DFT results

compound & symmetry & system & method & remark & hole effective mass m$_h$* harmonically averaged over directions [m_e] \\
\hline
Janus SnSSe & P3m1 & biaxially strained by -0.75% in the (0001) plane & DFT-LDA & doubtful & 0.844 \\